DFT results

Formula  Symmetry  Case  Method  Density of electronic states g(E) within roughly 0.2 eV on either side of the Fermi level [states/eV per atom]  Mean magnitude of the group velocity on the Fermi surface [10⁵ m/s]  ΔE vs. the undeformed cell [meV/atom]  Uniaxial stress (tension positive) [GPa]
hexagonal Nb1 S1  P-6m2, #187  -0.75% strain applied along the [1-100] axis  r²SCAN+D3(BJ)  0.582  5.935  0.644  -1.890